{"compound": "In-Ga-Zn oxide (amorphous, 10:1:1 metal atomic ratio)", "system": "O atom (neighbours Ga at 1.93 Å (which has 5 O), In at 2.16 Å (4 O), In at 2.17 Å (3 O), In at 2.36 Å (6 O); 2.34 Å from the defect) at an O vacancy holding one H (charge -1; as H on metal; the missing O was bonded to 3 In; nearest metals In at 2.1 Å, In at 2.2 Å, In at 2.3 Å, In at 2.6 Å and In at 3.6 Å)", "method": "HSE06 ΔSCF on r2SCAN geometries", "remark": "not checked against measurements; a learned potential made the glass; it may ionize in a larger cell; metals trap two of the electrons, and in HSE06 such forms are almost never as stable as charge +1; without the cell's charged background, about 0.2 eV higher per unit of positive charge", "core-level O 1s binding-energy shift (relative to its element's mean in the defect-free film) [eV]": 0.33}
{"compound": "clean TiN(100) slab", "system": "O atom (bonded to C and Si, and to Ti of the surface) of intact adsorbed SiMe3(OMe), θ = 0.86 nm⁻²", "method": "PBEsol ΔSCF on r2SCAN+rVV10 geometries", "remark": "not checked against measurements; the hole is probably overscreened in this small cell", "core-level O 1s binding-energy shift (relative to O bonded to C and Si in gaseous SiMe3(OMe), after adding the adsorbate-free surface's work function) [eV]": -0.79}
{"compound": "hydroxylated MgO(111), with 13.1 bridging OH per nm²", "system": "O atom (in ClMoO2; bonded to Mo; accepting an H bond from O; one of 2 alike) of the adsorbed product of the step O-H* + MoO2Cl2 → O-MoO2Cl* + HCl, coverage 1.09 per nm²", "method": "r2SCAN ΔSCF on r2SCAN+rVV10 geometries", "remark": "not checked against measurements; the product may have lower forms; less sure, as electrons probably drifted into a level that the hole pulls down", "core-level O 1s binding-energy shift (relative to O bonded to Mo in gaseous MoO2Cl2) [eV]": -5.10, "final-state (screening) part of the O 1s shift (relative to O bonded to Mo in gaseous MoO2Cl2) [eV]": -1.15}
{"compound": "TiN(001)–monoclinic HfO2(010)–TiN(001) sandwich structure", "system": "O atom (bonded to 1 Ti at 2.02 Å and 2 Hf at 2.02 to 2.09 Å; 2.7 Å from the defect's centre; 2.0 Å into the monoclinic HfO2(010) from the electrode's outer plane) at C on O's site (2.2 Å into the monoclinic HfO2(010) from the electrode's outer plane) in a stack", "method": "r2SCAN ΔSCF", "remark": "atoms' shifts narrowly missed their lab check; one small model of the interface; the stack has a lower, rebuilt form; includes a wider rearrangement of the stack; the shift's zero is unsure by a few tenths of an eV", "core-level O 1s binding-energy shift (relative to the mean line 3 to 5.5 Å from the metal in the monoclinic HfO2(010) without the defect) [eV]": -0.96}
{"compound": "TaN(001)/a-SiO2/TaN(001) stack with 4.0 extra O atoms per nm²", "system": "O atom (bonded to 1 Si at 1.61 Å and 1 Ta at 2.02 Å with an angle of 132°; 2.1 Å into the amorphous SiO2 from the electrode's outer plane) in a stack", "method": "PBEsol ΔSCF on r2SCAN geometries", "remark": "atoms' shifts narrowly missed their lab check; one small model of the interface; the shift's zero is unsure by a few tenths of an eV", "core-level O 1s binding-energy shift (relative to the mean line 3 to 5.5 Å from the metal in the amorphous SiO2) [eV]": -1.49, "initial-state part of the O 1s shift (relative to the mean line 3 to 5.5 Å from the metal in the amorphous SiO2) [eV]": -0.27, "final-state (screening) part of the O 1s shift (relative to the mean line 3 to 5.5 Å from the metal in the amorphous SiO2) [eV]": -1.22}
{"compound": "monoclinic ZrO2", "space_group": "P2_1/c, no. 14", "system": "complex of a missing Zr atom and interstitial H (v_Zr–H_i), charge -3, atom: O with 1 H at 0.99 Å and 2 Zr at 2.09 to 2.18 Å, 1.0 Å from the defect", "method": "HSE06 ΔSCF on r2SCAN geometries", "remark": "such values missed their lab check", "core-level O 1s binding-energy shift (relative to the same site in the perfect crystal) [eV]": 0.59, "core-level O 1s binding-energy shift (relative to the mean over O's sites in the perfect crystal) [eV]": 0.34}
{"compound": "fluorinated monoclinic HfO2(-111) with a surface F density of 18.3 × 10¹⁴ cm⁻²", "system": "O atom (bonded to H and C; donating an H bond to F) of intact adsorbed HCOOH, θ = 0.76 nm⁻²", "method": "r2SCAN ΔSCF on r2SCAN+rVV10 geometries", "remark": "not checked against measurements; the surface is metastable, as it has a lower form; a bond of the surface opens", "core-level O 1s binding-energy shift (relative to O bonded to H and C in gaseous HCOOH) [eV]": 0.22, "initial-state part of the O 1s shift (relative to O bonded to H and C in gaseous HCOOH) [eV]": 1.73, "final-state (screening) part of the O 1s shift (relative to O bonded to H and C in gaseous HCOOH) [eV]": -1.51}
{"compound": "alpha-Al2O3", "space_group": "R-3c", "system": "Zn on Al's site next to interstitial H, charge 0, atom: O with 1 H at 0.99 Å, 3 Al at 1.88 to 2.11 Å and 1 Zn at 2.40 Å, 1.0 Å from the defect", "method": "HSE06 ΔSCF on r2SCAN geometries", "remark": "such values missed their lab check", "core-level O 1s binding-energy shift (relative to the perfect crystal) [eV]": 1.89}
{"compound": "HfZrO4", "space_group": "Pc", "system": "Al on Zr's site next to a vacancy of O, polar orthorhombic phase, Hf and Zr in alternate (001) planes, charge +1, on the O site with 2 Zr at 2.04 to 2.16 Å and 1 Hf at 2.13 Å, atom: O with 1 Al at 1.90 Å, 1 Zr at 2.10 Å and 1 Hf at 2.19 Å, 1.9 Å from the defect", "method": "r2SCAN ΔSCF", "remark": "such values missed their lab check", "core-level O 1s binding-energy shift (relative to the same site in the perfect crystal) [eV]": 0.42, "core-level O 1s binding-energy shift (relative to the mean over O's sites in the perfect crystal) [eV]": 0.20, "initial-state part of the O 1s shift (relative to the same site in the perfect crystal) [eV]": 0.33, "final-state (screening) part of the O 1s shift (relative to the same site in the perfect crystal) [eV]": 0.09}
{"compound": "amorphous InGaZnO4 of low density (5.53 g/cm³)", "system": "O atom (neighbours Ga at 1.94 Å (which has 4 O), Zn at 2.04 Å (4 O), In at 2.26 Å (4 O), In at 2.32 Å (6 O); 2.91 Å from the defect) at an O vacancy holding one H (charge +1; as H on metal; the missing O was bonded to 2 In and 1 Zn; nearest metals In at 1.9 Å, In at 2.0 Å, In at 3.2 Å, Zn at 3.4 Å and In at 3.4 Å)", "method": "LAK ΔSCF on r2SCAN geometries", "remark": "not checked against measurements; a learned potential made the glass; includes a lasting rearrangement of the glass; without the cell's charged background, about 0.2 eV higher per unit of positive charge", "core-level O 1s binding-energy shift (relative to its element's mean in the defect-free film) [eV]": -0.23}
{"compound": "a-In-Zn-O (cation ratio In:Zn = 1:3)", "system": "O atom (neighbours Zn at 1.97 Å (which has 4 O), Zn at 1.98 Å (4 O), In at 2.09 Å (5 O), Zn at 2.37 Å (4 O); 2.52 Å from the defect) at an O vacancy holding one H (charge +1; as H on metal; the missing O was bonded to 1 In and 3 Zn; nearest metals Zn at 1.9 Å, Zn at 2.0 Å, In at 2.3 Å, Zn at 2.4 Å and Zn at 3.1 Å)", "method": "HSE06 ΔSCF on r2SCAN geometries", "remark": "not checked against measurements; a learned potential made the glass; without the cell's charged background, about 0.2 eV higher per unit of positive charge", "core-level O 1s binding-energy shift (relative to its element's mean in the defect-free film) [eV]": 0.14}
{"compound": "Si4O5N2/Si(001) stack", "system": "O atom (bonded to 2 Si at 1.63 to 1.65 Å with an angle of 120°; 5.2 Å from the defect's centre; 1.9 Å into the Si from the interface) at interstitial H (charge 0; spin moment 1 μB; 0.4 Å into the Si from the interface) in a stack", "method": "PBEsol ΔSCF on HSE06 geometries", "remark": "atoms' shifts narrowly missed their lab check; one small model of the interface; the mean of any spin-split line", "core-level O 1s binding-energy shift (relative to the same atom without the defect) [eV]": 0.01}
{"compound": "In-Ga-Zn oxide (amorphous, 3:1:1 metal atomic ratio)", "system": "O atom (neighbours In at 2.04 Å (which has 5 O), In at 2.08 Å (5 O), In at 2.11 Å (5 O); 2.85 Å from the defect) at an O vacancy holding one H (charge -1; as H on metal; the missing O was bonded to 2 In and 1 Zn; nearest metals In at 1.6 Å, In at 2.1 Å, In at 2.2 Å, Zn at 2.6 Å and Zn at 3.1 Å)", "method": "HSE06 ΔSCF on r2SCAN geometries", "remark": "not checked against measurements; a learned potential made the glass; it may ionize in a larger cell; metals trap two of the electrons, and in HSE06 such forms are almost never as stable as charge +1; without the cell's charged background, about 0.2 eV higher per unit of positive charge", "core-level O 1s binding-energy shift (relative to its element's mean in the defect-free film) [eV]": -0.22}
{"compound": "am-In2O3", "system": "O atom (neighbours In at 2.09 Å (which has 5 O), In at 2.12 Å (6 O), In at 2.17 Å (6 O), In at 2.30 Å (5 O); 2.61 Å from the defect) at interstitial H (charge -1; as H on metal; nearest metals In at 1.9 Å, In at 2.0 Å, In at 2.9 Å, In at 3.1 Å and In at 3.1 Å)", "method": "r2SCAN ΔSCF", "remark": "not checked against measurements; a learned potential made the glass; usually not the lowest form at this charge; without the cell's charged background, about 0.2 eV higher per unit of positive charge", "core-level O 1s binding-energy shift (relative to its element's mean in the defect-free film) [eV]": 0.09}
{"compound": "a-In-Zn-O (cation ratio In:Zn = 1:5)", "system": "O atom (of a hydroxyl; neighbours Zn at 2.00 Å (which has 4 O), Zn at 2.07 Å (4 O), In at 2.22 Å (5 O); H at 0.983 Å; 0.98 Å from the defect) at an O vacancy holding two H (charge +2; as one H on metal and a hydroxyl; the missing O was bonded to 1 In and 3 Zn; nearest metals Zn at 1.9 Å, Zn at 2.2 Å, In at 2.3 Å, Zn at 2.8 Å and Zn at 3.1 Å)", "method": "HSE06 ΔSCF on r2SCAN geometries", "remark": "a learned potential made the glass; without the cell's charged background, about 0.2 eV higher per unit of positive charge", "core-level O 1s binding-energy shift (relative to its element's mean in the defect-free film) [eV]": 2.15}
{"compound": "pristine C54 TiSi2(001)", "system": "O atom (bonded to O, and to Si of the surface) of intact adsorbed O2, θ = 0.64 nm⁻²", "method": "RPBE ΔSCF on r2SCAN+rVV10 geometries", "remark": "not checked against measurements; the thin slab distorts; the surface is metastable, as it has a lower form; at best metastable, as a reacted form is lower", "core-level O 1s binding-energy shift (relative to O bonded to 2 H in gaseous H2O, after adding the adsorbate-free surface's work function) [eV]": -4.83}
{"compound": "amorphous In-Ga-Zn oxide (In:Ga:Zn = 2:2:1)", "system": "O atom (neighbours Ga at 1.84 Å (which has 4 O), Ga at 1.86 Å (4 O), In at 2.27 Å (5 O)), defect-free, quenched sample 6", "method": "LAK ΔSCF on r2SCAN geometries", "remark": "not checked against measurements; a learned potential made the glass", "core-level O 1s binding-energy shift (relative to its element's mean in the defect-free film) [eV]": 0.24}
{"compound": "a-In-Ga-O (cation ratio In:Ga = 2:1)", "system": "O atom (neighbours Ga at 1.79 Å (which has 4 O), Ga at 1.80 Å (4 O); 2.17 Å from the defect) at an O vacancy holding one H (charge +1; as H on metal; the missing O was bonded to 2 In and 1 Ga; nearest metals In at 1.9 Å, In at 2.1 Å, Ga at 2.6 Å, Ga at 3.1 Å and Ga at 3.3 Å)", "method": "r2SCAN ΔSCF", "remark": "not checked against measurements; a learned potential made the glass; without the cell's charged background, about 0.2 eV higher per unit of positive charge", "core-level O 1s binding-energy shift (relative to its element's mean in the defect-free film) [eV]": -0.58}
{"compound": "beta-Si3N4", "space_group": "P6_3/m, no. 176", "system": "complex of substitutional Al on the Si site and substitutional O on the N site (Al_Si–O_N), charge 0, on the N site with 3 Si at 1.73 Å, atom: O with 2 Si at 1.74 Å and 1 Al at 1.89 Å, part of the defect", "method": "HSE06 ΔSCF on r2SCAN geometries", "remark": "such values missed their lab check", "core-level O 1s binding-energy shift (relative to O on N's site at charge +1) [eV]": -0.97}
{"compound": "In-Ga-Zn oxide (amorphous, 2:1:1 metal atomic ratio)", "system": "O atom (neighbours Ga at 1.98 Å (which has 4 O), In at 2.12 Å (5 O), Zn at 2.15 Å (5 O), In at 2.19 Å (6 O); 3.67 Å from the defect) at interstitial H (charge -1; as H on metal; nearest metals Ga at 1.8 Å, In at 2.0 Å, Zn at 2.5 Å, In at 3.1 Å and Ga at 3.2 Å)", "method": "LAK ΔSCF on r2SCAN geometries", "remark": "not checked against measurements; a learned potential made the glass; usually not the lowest form at this charge; without the cell's charged background, about 0.2 eV higher per unit of positive charge", "core-level O 1s binding-energy shift (relative to its element's mean in the defect-free film) [eV]": -0.01}
{"compound": "ZnO", "system": "complex of substitutional N on the O site and substitutional Si on the Zn site (N_O–Si_Zn), charge +1, atom: O with 1 Si at 1.69 Å and 3 Zn at 2.09 to 2.14 Å, 1.7 Å from the defect", "method": "r2SCAN ΔSCF", "remark": "such values missed their lab check", "core-level O 1s binding-energy shift (relative to the perfect crystal) [eV]": 1.53, "initial-state part of the O 1s shift (relative to the perfect crystal) [eV]": 1.24, "final-state (screening) part of the O 1s shift (relative to the perfect crystal) [eV]": 0.29}
{"compound": "p(2×1)-O/Mo(110) (0.5 ML, threefold hollow)", "system": "O atom (bonded to C and Hf, and to 2 Mo of the surface) of intact adsorbed Hf(OMe)4, θ = 0.89 nm⁻²", "method": "PBEsol ΔSCF on r2SCAN+rVV10 geometries", "remark": "not checked against measurements", "core-level O 1s binding-energy shift (relative to O bonded to C and Hf in gaseous Hf(OMe)4, after adding the adsorbate-free surface's work function) [eV]": -0.25}
{"compound": "In-Ga-Zn oxide (amorphous, 4:1:1 metal atomic ratio)", "system": "O atom (neighbours Ga at 1.96 Å (which has 5 O), In at 2.19 Å (6 O), In at 2.19 Å (5 O), In at 2.32 Å (7 O); 3.99 Å from the defect) at an O vacancy holding one H (charge -1; as H on metal; the missing O was bonded to 3 In and 1 Zn; nearest metals Ga at 1.7 Å, In at 1.7 Å, In at 2.5 Å, In at 2.9 Å and Zn at 3.2 Å)", "method": "HSE06 ΔSCF on r2SCAN geometries", "remark": "not checked against measurements; a learned potential made the glass; metals trap two of the electrons, and in HSE06 such forms are almost never as stable as charge +1; without the cell's charged background, about 0.2 eV higher per unit of positive charge", "core-level O 1s binding-energy shift (relative to its element's mean in the defect-free film) [eV]": -0.44}
{"compound": "α-cristobalite SiO2(101) with 4.9 single silanols per nm²", "system": "O atom (in C4H15HfN2O3Si; bonded to H and Hf; one of 2 alike) of the adsorbed product of the step Hf-O-H* + SiH(NMe2)3 → Hf-O-SiH(NMe2)2* + HNMe2 (earlier: HfCl4 binds at O-H and loses Cl as HCl, then H2O replaces the grafted group's Cl with OH, releasing HCl (three times)), coverage 0.61 per nm²", "method": "PBEsol ΔSCF on r2SCAN+rVV10 geometries", "remark": "not checked against measurements; the product may have lower forms", "core-level O 1s binding-energy shift (relative to O bonded to 2 H in gaseous H2O) [eV]": -2.29}
{"compound": "rutile SnO2", "space_group": "P42/mnm", "system": "Pd on Sn's site, charge 0, atom: O with 1 Pd at 2.02 Å and 2 Sn at 2.07 Å, 2.0 Å from the defect", "method": "HSE06 ΔSCF on r2SCAN geometries", "remark": "such values missed their lab check", "core-level O 1s binding-energy shift (relative to the perfect crystal) [eV]": -0.09}
{"compound": "In-Ga-Zn oxide (amorphous, 1:1:4 metal atomic ratio)", "system": "O atom (neighbours Ga at 1.79 Å (which has 4 O), Zn at 1.93 Å (4 O), Zn at 1.94 Å (4 O); 3.59 Å from the defect) at an O vacancy (charge +2; the missing O was bonded to 1 In, 1 Ga and 2 Zn; nearest metals Ga at 2.0 Å, Zn at 2.1 Å, Zn at 2.6 Å, In at 2.7 Å and Zn at 3.2 Å)", "method": "HSE06 ΔSCF on r2SCAN geometries", "remark": "not checked against measurements; a learned potential made the glass; includes a lasting rearrangement of the glass; without the cell's charged background, about 0.2 eV higher per unit of positive charge", "core-level O 1s binding-energy shift (relative to its element's mean in the defect-free film) [eV]": 0.05}
{"compound": "amorphous In-Ga oxide (In:Ga = 1:1)", "system": "O atom (neighbours Ga at 1.99 Å (which has 4 O), In at 2.06 Å (5 O), In at 2.18 Å (6 O), In at 2.22 Å (7 O); 2.48 Å from the defect) at interstitial H (charge -1; as H on metal; nearest metals Ga at 1.7 Å, In at 2.0 Å, In at 2.7 Å, Ga at 3.0 Å and In at 3.6 Å)", "method": "r2SCAN ΔSCF", "remark": "not checked against measurements; a learned potential made the glass; usually not the lowest form at this charge; without the cell's charged background, about 0.2 eV higher per unit of positive charge", "core-level O 1s binding-energy shift (relative to its element's mean in the defect-free film) [eV]": -0.27}
{"compound": "In-Ga-Zn oxide (amorphous, 5:1:6 metal atomic ratio)", "system": "O atom (neighbours Ga at 2.02 Å (which has 4 O), Zn at 2.03 Å (4 O), In at 2.14 Å (5 O), In at 2.15 Å (5 O); 2.39 Å from the defect) at an O vacancy (charge 0; the missing O was bonded to 1 In, 1 Ga and 2 Zn; nearest metals Ga at 1.7 Å, In at 1.8 Å, Zn at 1.9 Å, Zn at 2.8 Å and Zn at 2.9 Å)", "method": "HSE06 ΔSCF on r2SCAN geometries", "remark": "not checked against measurements; a learned potential made the glass", "core-level O 1s binding-energy shift (relative to its element's mean in the defect-free film) [eV]": 0.46}
{"compound": "layer of (100)-oriented o-Hf0.5Zr0.5O2 with an amorphous SiO2 underlayer", "system": "O atom (bonded to 2 Hf at 1.97 to 2.64 Å and 1 Zr at 2.03 Å; 2.7 Å from the defect's centre; 3.1 Å into the orthorhombic Hf0.5Zr0.5O2 from the interface) at an O vacancy (charge 0; 5.7 Å into the orthorhombic Hf0.5Zr0.5O2 from the interface) in a stack", "method": "HSE06 ΔSCF", "remark": "atoms' shifts narrowly missed their lab check; one small model of the interface; the alloy is an ordered stand-in", "core-level O 1s binding-energy shift (relative to the same atom without the defect) [eV]": -0.07}
{"compound": "amorphous Al2O3 on an amorphous In3GaZn2O8 substrate", "system": "O atom (bonded to 1 Zn at 1.93 Å and 2 In at 2.02 to 2.10 Å; 6.3 Å into the amorphous In3GaZn2O8 from the interface) in a stack", "method": "HSE06 ΔSCF", "remark": "atoms' shifts narrowly missed their lab check; one small model of the interface", "core-level O 1s binding-energy shift (relative to the mean line inside the amorphous In3GaZn2O8) [eV]": -0.43}
{"compound": "(0001) GaN capped with HfO2", "system": "O atom (bonded to 1 Ga at 1.83 Å and 1 Hf at 1.94 Å with an angle of 161°; 1.0 Å into the amorphous HfO2 from the interface at the Ga face (0001) of GaN) in a stack", "method": "HSE06 ΔSCF", "remark": "atoms' shifts narrowly missed their lab check; one small model of the interface", "core-level O 1s binding-energy shift (relative to the mean line inside the amorphous HfO2) [eV]": -0.66}
{"compound": "a-Ga-Zn-O (cation ratio Ga:Zn = 5:1)", "system": "O atom (neighbours Ga at 1.84 Å (which has 5 O), Zn at 1.87 Å (4 O), Ga at 1.87 Å (5 O); 2.74 Å from the defect) at an O vacancy holding one H (charge +1; as H on metal; the missing O was bonded to 3 Ga; nearest metals Ga at 1.8 Å, Ga at 2.0 Å, Ga at 2.0 Å, Zn at 3.2 Å and Ga at 3.4 Å)", "method": "r2SCAN ΔSCF", "remark": "not checked against measurements; a learned potential made the glass; includes a lasting rearrangement of the glass; without the cell's charged background, about 0.2 eV higher per unit of positive charge", "core-level O 1s binding-energy shift (relative to its element's mean in the defect-free film) [eV]": -0.77}